First-principles data

YSc₃Al₄N₈ (space group Cm, no. 8), neutral aluminum vacancy (V(Al)) (site 4 of 4), 48-atom cell
functional: optPBE-vdW
remark: doubtful
net magnetic moment of the simulation cell (spin only): 0.241 μB
maximum local spin moment: 0.105 μB

perovskite YGaO3 (space group Pnma), Se substituting for O (4-fold site), 1 in 24
functional: optB86b-vdW
remark: doubtful: it includes the strain energy of another functional's geometry
substitution energy: 6.09 eV